* Sc4C2S (space group Cmcm): r2SCAN net magnetic moment 0.0 μB per atom
* B2 YAg(110) with a tetragonal V3B2(110) overlayer: r²SCAN+rVV10 work of separation 3.36 J/m², shortest distance across 2.30 Å, contact potential 1.96 eV
* Ag(001) on Li2O(110) (antifluorite structure): r²SCAN+rVV10 with HSE06 band edges electron barrier 3.82 eV
* iridium oxide (110)/1L hafnium diselenide junction: r²SCAN+rVV10 unrelaxed work of separation 0.407 J/m², spacing 2.25 Å, work function of the contact 6.02 eV, change of vacuum level on adding the sheet -0.412 eV
* film of cubic rubidium hydride (100) on tetragonal magnesium fluoride (100): r²SCAN+rVV10 with HSE06 band edges valence offset (film less substrate) 5.87 eV, conduction offset (film less substrate) 0.140 eV
* β-Al1.5Ga0.5O3/β-Al0.25Ga1.75O3 on β-Al0.5Ga1.5O3(010): a dielectric-dependent hybrid+SOC (remark: this method failed a lab check: barrier for holes) hole barrier from the first layer into the second -0.166 eV
* film of hexagonal lanthanum bromide (10-10) on hexagonal gallium(II) sulfide (0001): r²SCAN+rVV10 with HSE06 band edges valence offset (film less substrate) -1.54 eV, conduction offset (film less substrate) 0.581 eV
* cubic NaCa4B3N6 (space group Im-3m, cubic): GW (G0W0 from r²SCAN) calculated band gap 4.0 eV
* spinel zinc chromite (110) contacted by hexagonal niobium nitride (10-10), coincidence cell 3: r²SCAN+rVV10 with HSE06 band edges (remark: this method failed a lab check: a barrier's change between two metals on one substrate) electron barrier 2.00 eV, hole barrier 2.25 eV
* rhombohedral RbLaS2(0001) with an orthorhombic titanium digermanide (010) overlayer: r²SCAN+rVV10 (remark: this method failed a lab check: work of separation) work of separation 0.277 J/m²
* hexagonal praseodymium(0001) with a hexagonal magnesium(0001) overlayer: r²SCAN+rVV10 work of separation 1.66 J/m², shortest distance across 3.17 Å, contact potential 0.499 eV
* Pnma Sb2Se3(100) on P21/c LaTaO4(100): r²SCAN+rVV10 with HSE06 band edges valence offset (film less substrate) 2.21 eV, conduction offset (film less substrate) -1.45 eV